- AsGeV$_{6}$ [Pm$\bar{3}$]: r²SCAN α²F-weighted log-average phonon energy from r2SCAN 24.7 meV, intrinsic London penetration depth calculated with r²SCAN 83 nm, intrinsic coherence length ξ$_{0}$ from r²SCAN 12 nm, Fermi-surface variation of the superconducting energy gap Δ calculated with r2SCAN 45 %, twice the first moment of the Eliashberg function α²F(ω) in r2SCAN 658 meV², thermodynamic critical magnetic field at 0 K 252 mT
- SrTc2Ge2 [Imma]: r²SCAN α²F-weighted log-average phonon energy from r2SCAN 13.1 meV, intrinsic London penetration depth calculated with r²SCAN 78 nm, intrinsic coherence length ξ$_{0}$ from r²SCAN 429 nm, Fermi-surface variation of the superconducting energy gap Δ calculated with r2SCAN 131 %, twice the first moment of the Eliashberg function α²F(ω) in r2SCAN 152 meV², thermodynamic critical magnetic field at 0 K 8 mT